Calculated properties

| Compound | Case | Functional | Remark | Result |
|---|---|---|---|---|
| gaseous Ti(NH2)4 | name: tetraamidotitanium | PBE0-D3(BJ)//ωB97X-D3(BJ) | not checked against measurements | vertical ionization energy 8.63 eV; adiabatic ionization energy 7.90 eV; adiabatic electron affinity 0.11 eV; anion vertical detachment energy 0.70 eV |
| gaseous CCl3O | name: trichloromethoxy radical | r²SCAN-D4//ωB97X-D3(BJ) | not checked against measurements | vertical ionization energy 10.90 eV; adiabatic ionization energy (the cation is in loosely held pieces) 8.51 eV; vertical electron affinity 3.60 eV; anion vertical detachment energy 5.22 eV |
| gaseous PhNMe2 | name: N,N-dimethylaniline | ωB97M-V//ωB97X-D3(BJ) | - | vertical ionization energy 7.31 eV; adiabatic ionization energy 7.12 eV |
| gaseous Ti(NH2)2 | name: diamidotitanium | r²SCAN-D4//ωB97X-D3(BJ) | not checked against measurements | vertical ionization energy 6.48 eV; adiabatic ionization energy 6.36 eV; vertical electron affinity 0.23 eV; adiabatic electron affinity 0.27 eV; anion vertical detachment energy 0.29 eV |
| gaseous BMe3(OH2) | name: aquatrimethylboron | ωB97M-V//ωB97X-D3(BJ) | not checked against measurements | vertical ionization energy 10.10 eV; adiabatic ionization energy 8.66 eV |
| gaseous MoCpBr | name: bromo(cyclopentadienyl)molybdenum | PBE0-D3(BJ)//ωB97X-D3(BJ) | not checked against measurements | vertical ionization energy 6.63 eV; adiabatic ionization energy 6.46 eV; vertical electron affinity 0.76 eV; adiabatic electron affinity 0.81 eV; anion vertical detachment energy 0.80 eV |
| gaseous CBr2I2 | name: dibromodiiodomethane | CCSD(T)//ωB97X-D3(BJ) | - | vertical ionization energy 9.25 eV |
| gaseous Fe(PF3) | name: (trifluorophosphine)iron | CCSD(T)//ωB97X-D3(BJ) | not checked against measurements; a ground state's spin is unsure | vertical ionization energy 6.72 eV; adiabatic ionization energy 6.58 eV |
| gaseous SiF(OH)2 | name: fluorodihydroxosilicon | CCSD(T)//ωB97X-D3(BJ) | not checked against measurements | vertical ionization energy 8.95 eV; adiabatic ionization energy 7.41 eV; vertical electron affinity 0.97 eV; adiabatic electron affinity 1.66 eV; anion vertical detachment energy 2.65 eV |
| gaseous SnCl(NMe2) | name: chloro(dimethylamido)tin | ωB97M-V//ωB97X-D3(BJ) | not checked against measurements | vertical ionization energy 8.43 eV; vertical electron affinity 0.53 eV; adiabatic electron affinity 0.88 eV; anion vertical detachment energy 1.48 eV |
| gaseous LaCl2(NCO) | name: dichloro(isocyanato)lanthanum | ωB97M-V//ωB97X-D3(BJ) | not checked against measurements | vertical ionization energy 10.62 eV; adiabatic ionization energy 9.90 eV; vertical electron affinity 1.29 eV; adiabatic electron affinity 1.41 eV; anion vertical detachment energy 1.58 eV |
| gaseous GaBr | name: gallium monobromide | r²SCAN-D4//ωB97X-D3(BJ) | this method's mean absolute error is over its lab check's limit | vertical ionization energy 9.60 eV |
| gaseous NbO(NH2) | name: amidooxoniobium | CCSD(T)//ωB97X-D3(BJ) | not checked against measurements | vertical ionization energy 7.00 eV; adiabatic ionization energy 6.77 eV; vertical electron affinity 0.97 eV |
| gaseous PH2(SH) | name: (sulfanyl)phosphine | ωB97M-V//ωB97X-D3(BJ) | not checked against measurements | vertical ionization energy 9.88 eV; adiabatic ionization energy 9.07 eV; adiabatic electron affinity 0.02 eV; anion vertical detachment energy 1.49 eV |
| gaseous Y(NH2) | name: amidoyttrium | ωB97M-V//ωB97X-D3(BJ) | not checked against measurements | vertical ionization energy 6.10 eV; adiabatic ionization energy 6.08 eV |
| gaseous SiH2(PMe3) | name: dihydrido(trimethylphosphine)silicon | PBE0-D3(BJ)//ωB97X-D3(BJ) | not checked against measurements | vertical ionization energy 7.21 eV; adiabatic ionization energy 6.51 eV |